Computed values

VAu2 in P6/mmm was studied in MACE-MPA-0 (machine-learned potential) (remark: not the ground state), where its arithmetic mean of the Voigt and Reuss shear moduli equals 18.76 GPa, its Young's modulus (Voigt–Reuss–Hill average) equals 53.59 GPa, its second-order elastic constant C11 equals 180.3 GPa, its second-order elastic constant C12 equals 169.8 GPa, its second-order elastic constant C13 equals 39.35 GPa and its second-order elastic constant C33 equals 263.9 GPa.
As1 Ga2 In1 N1 P1 in Pm was studied in SevenNet-0 (machine-learned potential), where its Debye temperature from elastic constants equals 284.8 K.
Within DFT (PBEsol), Au3 Ca2 Ga4 Ni1 in P-4m2 (+2.4% biaxial strain in the (100) plane) is found to have a volume per atom of 19.2 Å³/atom.
In experiments on As1 Si1 (C2/m) at ambient pressure, the density is 3.76 g/cm³. Within r2SCAN meta-GGA, As1 Si1 in Pnnm (at 8 GPa) is found to have a crystal density of 4.677 g/cc, an average nearest-neighbor distance of 2.375 angstrom and a mean bond length between the As site and its 3 nearest neighbours of 2.392 angstrom.
Pd8AuGe2 in C2/m (-3% biaxial strain in the (001) plane) was studied in MACE-MPA-0 (machine-learned potential), where its strain energy Es equals 13.93 meV atom⁻¹ and its average in-plane stress (tensile positive) equals -4.375 GPa.
Within r2SCAN meta-GGA, ScGeNO2 in Imma is found to have a direction-averaged hole mass mh (harmonic mean) of 0.722 m_e.
VCrB4 in Pmma (on the lattice of VWB4) was studied in rVV10+SOC, where its magnetic moment equals 0.25 μB/atom.
HfTi2PdNi3As4 in Pm was studied in HSE06 hybrid DFT, where its volume per atom equals 15.4 Å³/atom.